Simulation summary

Calculations on cubic TiInCu₃Se₄ in P4̄3m with HSE06 yield a formation energy from the elements of -0.60 eV per atom.
With WC, we obtain for lithium-intercalated graphite (LiC₆) (remark: doubtful: it includes the strain energy of another functional's geometry) a formation energy from the elements of 0.06 eV per atom.
Calculations on triclinic Sn₄Au₃Ag₃Sb₄ in P1̄ with OFR2 yield a formation energy from the elements of -0.01 eV per atom.
Calculations on tetragonal K₄Cs₄Te₃Se in I4mm with GGA-PBEsol yield a formation energy from the elements of -1.03 eV per atom.
Calculations on TaSe2 in R-3m with vdW-DF2 yield a formation energy from the elements of -0.71 eV per atom.
With LDA, we obtain for rhombohedral Pb₂HgSr₄ in R3̄m (remark: doubtful: it includes the strain energy of another functional's geometry) a formation energy from the elements of -0.63 eV per atom.
Calculations on orthorhombic ScAsTe in Pnma with WC (remark: doubtful: it includes the strain energy of another functional's geometry) yield a formation energy from the elements of -1.09 eV per atom.
With r²SCAN, we obtain for LuScV3O8 in Cm a formation energy from the elements of -3.16 eV per atom.
With LDA, we obtain for Hf5TiC2N4 in C2/m (remark: doubtful: it includes the strain energy of another functional's geometry) a formation energy from the elements of -1.82 eV per atom.
With r²SCAN, we obtain for cubic SnCuSb in F4̄3m a formation energy from the elements of 0.11 eV per atom.
With LDA, we obtain for ZrTiI4 in Cm (remark: doubtful: it includes the strain energy of another functional's geometry) a formation energy from the elements of -1.21 eV per atom.
Calculations on monoclinic W₂O₃I₄ in C2/m with r²SCAN (remark: doubtful: it includes the strain energy of another functional's geometry) yield a formation energy from the elements of -1.25 eV per atom.
With GGA-PBEsol, we obtain for tetragonal Ni₂Nb in I4/mmm a formation energy from the elements of -0.27 eV per atom.
With rev-vdW-DF2, we obtain for Cd5HgO6 in C2/m a formation energy from the elements of -1.03 eV per atom.
With GGA-PBEsol, we obtain for Sc4GaC2Bi in P-6m2 a formation energy from the elements of -0.65 eV per atom.
Calculations on monoclinic NbGaSrO₅ in C2/c with GGA-PBEsol yield a formation energy from the elements of -2.70 eV per atom.